Computed values

Nb2FeB2 (P4/mbm), neutral Nb vacancy, 30-atom cell by PBEsol → average outward breathing displacement of the defect's nearest neighbours -0.050 Å, maximum host-atom displacement 0.060 Å
Sc₄Se₃S (Cmmm, orthorhombic), neutral Se vacancy defect (Vac_Se) (site 1 of 2), calculated in a cell of 32 atoms by r2SCAN → average outward breathing displacement of the defect's nearest neighbours 0.013 Å, maximum host-atom displacement 0.042 Å
RhNb₈ (I4/mmm, tetragonal), neutral Nb vacancy defect (Vac_Nb) (next to 13 Nb and 1 Rh), calculated in a cell of 27 atoms by r2SCAN → average outward breathing displacement of the defect's nearest neighbours -0.034 Å, maximum host-atom displacement 0.104 Å
W₅Ta₃C₃N₅ (Pm, monoclinic), neutral N vacancy defect (Vac_N) (site 1 of 5), calculated in a cell of 32 atoms by r2SCAN → average outward breathing displacement of the defect's nearest neighbours -0.112 Å, maximum host-atom displacement 0.192 Å
NbPd14Ag (P4/mmm), neutral Nb-on-Pd antisite (site 5 of 5), 32-atom cell by r2SCAN → average outward breathing displacement of the defect's nearest neighbours -0.019 Å, maximum host-atom displacement 0.191 Å
Al₂Ga₄PAs₅ (P1, triclinic), neutral Al vacancy defect (Vac_Al) (site 1 of 2), calculated in a cell of 24 atoms by r2SCAN → average outward breathing displacement of the defect's nearest neighbours -0.064 Å, maximum host-atom displacement 0.128 Å
K3Nb2BiO9 (P-3m1), neutral Nb vacancy, 30-atom cell by r2SCAN → average outward breathing displacement of the defect's nearest neighbours 0.180 Å, maximum host-atom displacement 0.370 Å
Pd₂LaMg₁₀ (P-1, triclinic), neutral Mg vacancy defect (Vac_Mg) (8-fold site), calculated in a cell of 26 atoms by r2SCAN → average outward breathing displacement of the defect's nearest neighbours -0.252 Å, maximum host-atom displacement 1.356 Å
ZnCdBeTe₃ (P3m1, trigonal), neutral antisite Cd on the Zn sublattice (Cd_Zn), calculated in a cell of 24 atoms by HSE06 → average outward breathing displacement of the defect's nearest neighbours 0.123 Å, maximum host-atom displacement 0.214 Å
Lu4B3C4 (P2/m), neutral Lu vacancy (5-fold site), 44-atom cell by PBEsol → average outward breathing displacement of the defect's nearest neighbours 0.123 Å, maximum host-atom displacement 0.156 Å
K2AuSb (Cmcm), neutral Au-on-K antisite, 32-atom cell by r2SCAN → average outward breathing displacement of the defect's nearest neighbours -0.114 Å, maximum host-atom displacement 1.348 Å
CdO (P6₃mc, hexagonal), neutral O vacancy defect (Vac_O) (site 1 of 2), calculated in a cell of 32 atoms by r2SCAN → average outward breathing displacement of the defect's nearest neighbours -0.199 Å, maximum host-atom displacement 0.319 Å
SrCaTi2O6 (I-42m), neutral Ca vacancy, 40-atom cell by r2SCAN → average outward breathing displacement of the defect's nearest neighbours 0.181 Å, maximum host-atom displacement 0.233 Å
In5AlN6 (P3m1), neutral Al-on-In antisite (site 4 of 5), 36-atom cell by r2SCAN → average outward breathing displacement of the defect's nearest neighbours -0.217 Å, maximum host-atom displacement 0.242 Å
Mg2CrAl3S8 (R-3m), neutral Mg vacancy, 28-atom cell by r2SCAN → average outward breathing displacement of the defect's nearest neighbours 0.040 Å, maximum host-atom displacement 0.083 Å
SrB₂MnO₆ (R-3, rhombohedral), neutral antisite Mn on the Sr sublattice (Mn_Sr), calculated in a cell of 40 atoms by r2SCAN → average outward breathing displacement of the defect's nearest neighbours -0.136 Å, maximum host-atom displacement 0.141 Å